Calculated properties

We ran r²SCAN+rVV10 on a freestanding ZrO$_2$ membrane with (111) faces and 6 cation layers, derived from the polar oIII polymorph (Pca2_1) (polar axis c, 1×2 cell, with 2 × (OH⁻ added on the positive face and H⁺ added on the negative face), doped with 2 La for Zr and 1 O vacancy per 92 Å² cell, dopants in the middle layers) (remark: not checked against measurements) and found that its mean change on doping in the bond vectors of cation layer 1 (counted from the polarization's positive face) is 0.21 Å, its mean change on doping in the bond vectors of cation layer 2 (counted from the polarization's positive face) is 0.32 Å, its mean change on doping in the bond vectors of cation layer 3 (counted from the polarization's positive face) is 0.33 Å, its mean change on doping in the bond vectors of cation layer 4 (counted from the polarization's positive face) is 0.09 Å, its mean change on doping in the bond vectors of cation layer 5 (counted from the polarization's positive face) is 0.02 Å and its mean change on doping in the bond vectors of cation layer 6 (counted from the polarization's positive face) is 0.01 Å.

When a freestanding ZrO$_2$ membrane with ($\bar{1}$11) faces and 6 cation layers, derived from the monoclinic P21/c polymorph (bare, doped with 2 Sc for Zr and 1 O vacancy per 44 Å² cell, dopants in the outermost cation layer) is calculated with r²SCAN+rVV10 (remark: not checked against measurements), the mean change on doping in the bond vectors of cation layer 1 (counted from the face near the dopants) is 0.37 Å, the mean change on doping in the bond vectors of cation layer 2 (counted from the face near the dopants) is 0.07 Å, the mean change on doping in the bond vectors of cation layer 3 (counted from the face near the dopants) is 0.02 Å, the mean change on doping in the bond vectors of cation layer 4 (counted from the face near the dopants) is 0.01 Å, the mean change on doping in the bond vectors of cation layer 5 (counted from the face near the dopants) is 0.01 Å and the mean change on doping in the bond vectors of cation layer 6 (counted from the face near the dopants) is 0.01 Å.

When a free-standing (001) film of 6 cation layers cut from polar orthorhombic (Pca21) HfO2 (polar axis c, 1×2 cell, with 2 × (OH⁻ added on the positive face and H⁺ added on the negative face), doped with 2 Al for Hf and 1 O vacancy per 52 Å² cell, dopants in the outermost cation layer at the polarization's positive face) is calculated with r²SCAN+rVV10 (remark: not checked against measurements; includes a lasting rearrangement of the host), the mean change on doping in the bond vectors of cation layer 1 (counted from the polarization's positive face) is 0.62 Å, the mean change on doping in the bond vectors of cation layer 2 (counted from the polarization's positive face) is 0.16 Å, the mean change on doping in the bond vectors of cation layer 3 (counted from the polarization's positive face) is 0.06 Å, the mean change on doping in the bond vectors of cation layer 4 (counted from the polarization's positive face) is 0.02 Å, the mean change on doping in the bond vectors of cation layer 5 (counted from the polarization's positive face) is 0.01 Å and the mean change on doping in the bond vectors of cation layer 6 (counted from the polarization's positive face) is 0.00 Å.

When a free-standing (101) film of 6 cation layers cut from tetragonal (P42/nmc) ZrO2 (indexed on a 3.6 × 3.6 × 5.2 Å cell, bare, doped with 1 Y for Zr and 1 interstitial H per 45 Å² cell, dopants in the second cation layer) is calculated with r²SCAN+rVV10 (remark: not checked against measurements), the mean change on doping in the bond vectors of cation layer 1 (counted from the face near the dopants) is 0.54 Å, the mean change on doping in the bond vectors of cation layer 2 (counted from the face near the dopants) is 0.33 Å, the mean change on doping in the bond vectors of cation layer 3 (counted from the face near the dopants) is 0.09 Å, the mean change on doping in the bond vectors of cation layer 4 (counted from the face near the dopants) is 0.03 Å, the mean change on doping in the bond vectors of cation layer 5 (counted from the face near the dopants) is 0.01 Å and the mean change on doping in the bond vectors of cation layer 6 (counted from the face near the dopants) is 0.02 Å.

When a freestanding HfO$_2$ membrane with (001) faces and 6 cation layers, derived from the polar oIII polymorph (Pca2_1) (polar axis c, 1×2 cell, with 2 × (OH⁻ added on the positive face and H⁺ added on the negative face), doped with 1 Ti for Hf per 52 Å² cell, dopants in the middle layers) is calculated with r²SCAN+rVV10 (remark: not checked against measurements), the mean change on doping in the bond vectors of cation layer 1 (counted from the polarization's positive face) is 0.01 Å, the mean change on doping in the bond vectors of cation layer 2 (counted from the polarization's positive face) is 0.01 Å, the mean change on doping in the bond vectors of cation layer 3 (counted from the polarization's positive face) is 0.03 Å, the mean change on doping in the bond vectors of cation layer 4 (counted from the polarization's positive face) is 0.07 Å, the mean change on doping in the bond vectors of cation layer 5 (counted from the polarization's positive face) is 0.04 Å and the mean change on doping in the bond vectors of cation layer 6 (counted from the polarization's positive face) is 0.02 Å.

When C2/m β-Ga$_2$O$_3$ as a free-standing (100) film of 6 cation layers (indexed on a 12.2 × 3.0 × 5.8 Å cell, 2×1 cell, bare, doped with 1 Si for Ga and 1 N for O per 35 Å² cell, dopants in the outermost cation layer) is calculated with r²SCAN+rVV10 (remark: not checked against measurements), the mean change on doping in the bond vectors of cation layer 1 (counted from the face near the dopants) is 0.14 Å, the mean change on doping in the bond vectors of cation layer 2 (counted from the face near the dopants) is 0.05 Å, the mean change on doping in the bond vectors of cation layer 3 (counted from the face near the dopants) is 0.01 Å, the mean change on doping in the bond vectors of cation layer 4 (counted from the face near the dopants) is 0.00 Å, the mean change on doping in the bond vectors of cation layer 5 (counted from the face near the dopants) is 0.00 Å and the mean change on doping in the bond vectors of cation layer 6 (counted from the face near the dopants) is 0.00 Å.

When a free-standing (001) film of 6 cation layers cut from polar orthorhombic (Pca21) ZrO2 (polar axis c, 1×2 cell, with 2 × (OH⁻ added on the positive face and H⁺ added on the negative face), doped with 1 Ta for Zr and 1 N for O per 53 Å² cell, dopants in the outermost cation layer at the polarization's negative face) is calculated with r²SCAN+rVV10 (remark: not checked against measurements), the mean change on doping in the bond vectors of cation layer 1 (counted from the polarization's positive face) is 0.00 Å, the mean change on doping in the bond vectors of cation layer 2 (counted from the polarization's positive face) is 0.00 Å, the mean change on doping in the bond vectors of cation layer 3 (counted from the polarization's positive face) is 0.01 Å, the mean change on doping in the bond vectors of cation layer 4 (counted from the polarization's positive face) is 0.01 Å, the mean change on doping in the bond vectors of cation layer 5 (counted from the polarization's positive face) is 0.05 Å and the mean change on doping in the bond vectors of cation layer 6 (counted from the polarization's positive face) is 0.12 Å.

When an unsupported (110) slab of rutile TiO$_2$ (space group P42/mnm) containing 6 cation layers (2×1 cell, bare, doped with 2 N for O and 1 O vacancy per 38 Å² cell, dopants in the outermost cation layer) is calculated with r²SCAN+rVV10 (remark: not checked against measurements), the mean change on doping in the bond vectors of cation layer 1 (counted from the face near the dopants) is 0.39 Å, the mean change on doping in the bond vectors of cation layer 2 (counted from the face near the dopants) is 0.11 Å, the mean change on doping in the bond vectors of cation layer 3 (counted from the face near the dopants) is 0.06 Å, the mean change on doping in the bond vectors of cation layer 4 (counted from the face near the dopants) is 0.03 Å, the mean change on doping in the bond vectors of cation layer 5 (counted from the face near the dopants) is 0.02 Å and the mean change on doping in the bond vectors of cation layer 6 (counted from the face near the dopants) is 0.01 Å.

When a free-standing (101) film of 6 cation layers cut from tetragonal (P42/nmc) Hf0.5Zr0.5O2 (indexed on a 3.6 × 3.6 × 5.2 Å cell, Hf and Zr in alternate planes, bare, doped with 1 Sr for Hf and 1 O vacancy per 45 Å² cell, dopants in the outermost cation layer) is calculated with r²SCAN+rVV10 (remark: not checked against measurements; the doped film is only metastable), the mean change on doping in the bond vectors of cation layer 1 (counted from the face near the dopants) is 0.52 Å, the mean change on doping in the bond vectors of cation layer 2 (counted from the face near the dopants) is 0.43 Å, the mean change on doping in the bond vectors of cation layer 3 (counted from the face near the dopants) is 0.33 Å, the mean change on doping in the bond vectors of cation layer 4 (counted from the face near the dopants) is 0.17 Å, the mean change on doping in the bond vectors of cation layer 5 (counted from the face near the dopants) is 0.06 Å and the mean change on doping in the bond vectors of cation layer 6 (counted from the face near the dopants) is 0.05 Å.

We ran r²SCAN+rVV10 on a freestanding ZrO$_2$ membrane with (001) faces and 6 cation layers, derived from the monoclinic P21/c polymorph (2×1 cell, bare, doped with 1 Sn for Zr per 54 Å² cell, dopants in the middle layers) (remark: not checked against measurements) and found that its mean change on doping in the bond vectors of cation layer 1 (counted from the surface, mean of both faces) is 0.03 Å, its mean change on doping in the bond vectors of cation layer 2 (counted from the surface, mean of both faces) is 0.06 Å and its mean change on doping in the bond vectors of cation layer 3 (counted from the surface, mean of both faces) is 0.07 Å.

When a freestanding ZrO$_2$ membrane with (111) faces and 6 cation layers, derived from the monoclinic P21/c polymorph (bare, doped with 1 Ge for Zr per 49 Å² cell, dopants in the outermost cation layer) is calculated with r²SCAN+rVV10 (remark: not checked against measurements; includes a lasting rearrangement of the host), the mean change on doping in the bond vectors of cation layer 1 (counted from the face near the dopants) is 0.56 Å, the mean change on doping in the bond vectors of cation layer 2 (counted from the face near the dopants) is 0.13 Å, the mean change on doping in the bond vectors of cation layer 3 (counted from the face near the dopants) is 0.05 Å, the mean change on doping in the bond vectors of cation layer 4 (counted from the face near the dopants) is 0.03 Å, the mean change on doping in the bond vectors of cation layer 5 (counted from the face near the dopants) is 0.01 Å and the mean change on doping in the bond vectors of cation layer 6 (counted from the face near the dopants) is 0.01 Å.

When the 7-cation-layer free-standing (0001) slab of hexagonal wurtzite ZnO (P63mc) (2×2 cell, with 2 × (OH⁻ added on the positive face and H⁺ added on the negative face), doped with 1 Be for Zn per 36 Å² cell, dopants in the outermost cation layer at the polarization's negative face) is calculated with r²SCAN+rVV10 (remark: not checked against measurements), the mean change on doping in the bond vectors of cation layer 1 (counted from the polarization's positive face) is 0.00 Å, the mean change on doping in the bond vectors of cation layer 2 (counted from the polarization's positive face) is 0.00 Å, the mean change on doping in the bond vectors of cation layer 3 (counted from the polarization's positive face) is 0.01 Å, the mean change on doping in the bond vectors of cation layer 4 (counted from the polarization's positive face) is 0.01 Å, the mean change on doping in the bond vectors of cation layer 5 (counted from the polarization's positive face) is 0.02 Å and the mean change on doping in the bond vectors of cation layer 6 (counted from the polarization's positive face) is 0.05 Å.